DFT results

Compound & Symmetry & System & Functional & Remark & Result & measured \\
\hline
Y8C4Bi & C2/m & - & HSE06 & - & DOS near E$_F$ (about ±0.4 eV) 0.569 states/eV per atom & - \\
iridium silicide (Ir$_2$Si) & #62 & Ru on the Ir site (site 1 of 2), 1 in 16 & MS0 & doubtful: it includes the strain energy of another functional's geometry & substitution energy E$_{sub}$ -0.27 eV & - \\
TaW$_2$Mo intermetallic & #216 & (110) surface, 11.2 Å film & r2SCAN & - & mean nearest-neighbour (NN) spacing 2.708 Å; film thickness measured between the outermost atomic centers 9.030 Å; min. internuclear distance 2.649 Å & - \\
Nb$_3$Ni$_2$ intermetallic & #139 & (110) surface, 6.8 Å film & r2SCAN & - & WF 4.42 eV & - \\
MgLaZn$_2$In intermetallic & #119 & (100) surface, 6.6 Å film & r2SCAN+D4+SOC & - & WF 3.67 eV & - \\
BaZnGa & P63/mmc & neutral Ga vacancy, 24-atom cell, from the pure elements & r2SCAN+SOC & - & ΔE$_f$ 1.16 eV & - \\
yttrium iridium oxide (Y$_5$Ir$_2$O$_{12}$) & #12 & - & vdW-DF-C09 & - & magnetization M 0.00 μ_B/atom & - \\
SrCa$_2$Zn$_2$ intermetallic & #127 & Ga on the Zn site, 1 in 12 & r2SCAN+D4 & - & DOS near E$_F$ (about ±0.4 eV) 0.737 states/eV per atom & - \\
ScZr$_5$Ru$_4$ intermetallic & #123 & - & r2SCAN+SOC & - & DOS near E$_F$ (about ±0.4 eV) 0.710 states/eV per atom & - \\
CdTaNbO6 & Cm & - & r2SCAN & - & mean nearest-neighbour (NN) distance of tantalum for a coordination number of 6 2.019 Å; mean nearest-neighbour (NN) distance of niobium for a coordination number of 6 2.025 Å & - \\
beta-O$_3$Te & - & - & LDA & doubtful: it includes the strain energy of another functional's geometry & formation energy from the elements -1.22 eV/atom & formation enthalpy = -352 kJ/mol, or -0.911 eV/atom \\
Mo2SiGe3 & Cm & - & MACE-MPA-0 (machine-learned potential) & - & Hill-averaged shear modulus G$_H$ 132.6 GPa; E$_{VRH}$ 314.0 GPa; Voigt-Reuss-Hill Poisson ratio ν$_{VRH}$ 0.184; longitudinal sound speed in the polycrystalline material 6.528 km/s; aggregate shear-wave velocity V$_S$ 4.063 km/s; Debye characteristic temperature from elastic data 539.5 K & - \\